Computed values

crystal & space group & method & remark & magnetic moment [μB/atom] \\
\hline
tetragonal Nb$_3$Al$_2$ & P4/mbm & r2SCAN meta-GGA & - & 0.0 \\
LiCaAs & Pnma & r2SCAN+rVV10 & - & 0.0 \\
CoV2Se4 & C2/m & r2SCAN meta-GGA & the magnetic order is undecided & 0.0 \\
trigonal Ca$_3$N$_2$ & P$\bar{3}$m1 & r2SCAN meta-GGA & - & 0.0 \\
orthorhombic ZrMnFe & Amm2 & r2SCAN meta-GGA & - & 1.0 \\
C6H5N3 & P21/m & r2SCAN meta-GGA & - & 0.0 \\
orthorhombic Si$_2$Se & Cmcm & r2SCANh & - & 0.0 \\
rhombohedral Ca$_4$N$_2$ClF & R$\bar{3}$m & r2SCAN meta-GGA & - & 0.0 \\
MnFe7 & Im-3m & r2SCAN meta-GGA & - & 2.8 \\
monoclinic Na$_3$AlTe$_3$ & P2$_1$/c & r2SCAN+rVV10 & - & 0.0 \\
B2 MgO & - & r2SCAN meta-GGA & - & 0.0 \\
Li2NiP2O7 & P21 & r2SCAN+U & - & 0.0 \\